Calculated properties

rhombohedral LuGaO3 (R3m, #160) by r2SCAN -> theoretical band gap 1.83 eV
cubic MnUBa2O6 (Fm-3m, #225) by HSE06 -> largest spin moment on one atom 4.440 μB
trigonal Ca3N2 (P-3m1, #164) by PBEsol -> volume 16.9 Å³/atom
triclinic GaSe2 (P1, #1) by PBEsol -> mean electron effective mass 0.15 m_e